W(100) without adsorbates, one impact of a neutral 15 eV He atom, incident along the normal, on a line that passes 0.77 Å from W at the top and 1.23 Å from W 1.5 Å below the top, slab at 0 K
functional: r2SCAN molecular dynamics
remark: not checked against measurements; one trajectory, not a mean
kinetic energy of the reflected He: 14.15 eV
share of its energy that the reflected He keeps: 94.3 %
exit angle of the reflected He (from the normal): 29 degrees
scattering angle of the reflected He (from its incident direction): 151 degrees